formula & case & functional & remark & specific resistance added to the clean boundary's [fΩ m²] & specific resistance [fΩ m²] & mean electron reflection probability [%] & Landauer conductance per area [×10¹⁵ S/m²] \\
\hline
F-doped Σ13 (510)[001] symmetric tilt grain boundary of bcc W & solute in interstitial positions, 1.3 per nm² of boundary area & r2SCAN + Landauer transport & this method missed its lab check on pure metals' clean boundaries; may not be converged & 0.505 & 1.29 & 53.2 & 0.4116 \\